Simulation summary

[GGA-PBEsol] Ru7Co (P4/mmm), +0.8% uniaxial strain along [001]: atomic volume = 13.0 Å^3/atom
[r²SCAN] NbMnB2 (Amm2): electronic DOS in a window of about ±0.2 eV centered on the Fermi energy = 0.290 states/eV per atom, average vF = 3.918 10⁵ m/s, electron spin polarization in an energy window around EF = 20.27 %, highest spin magnetic moment among all atomic sites = 2.451 μ_B
[GGA-PBE] HfBaO2F2 (R3m), at 1.5 GPa: calculated E_gap = 4.67 eV
[DFT-LDA] ZrHgO2Se (P4/mmm): formation energy per atom = -1.92 eV atom⁻¹
[revPBE] YSeH (P-6m2), biaxial ε∥ = +1.5%, (0001) plane: conduction-band effective mass = 0.28 m_0
[PBE0@PBE] KNbO3 (Amm2): calculated E_gap = 4.71 eV
[HSE] ordered PbZr0.5Ti0.5O3 (P4/mmm), at 12 GPa: calculated lowest direct bandgap = 2.792 eV
[SevenNet-l3i5 (machine-learned potential)] GaSc2Y2N5 (R3m): bulk modulus K = 179 GPa